Calculated properties

A (001)-oriented surface of tetragonal TaPt4 intermetallic [I4/m] (11.7 Å thick) was studied in HSE06, where its E_vac − E_F equals 5.1 eV. Within HSE12s, a sheet of MnPSe4 [C2/m] (1 layer) (remark: doubtful) is found to have an E_vac − E_F of 5.5 eV.